Compound	Symmetry	System	Functional	Result
tetragonal ZnBeS₂	No. 115	under 3 GPa pressure	DFT-PBEsol	mean atomic volume 16 Å³ per atom
tetragonal SnMnAg₂S₄	No. 121	-	DFT-HSE06	magnetic moment per atom 0.0 μB/atom